First-principles data

We ran DFT (PBEsol) on K2SrPbGe2O7 (space group P3) (remark: doubtful: the cell and its end members may not have kept one structure) and found that its energy relative to the composition-weighted average of K2Pb2Ge2O7 and K2Sr2Ge2O7 in their P-3 forms is 0.492 meV/atom.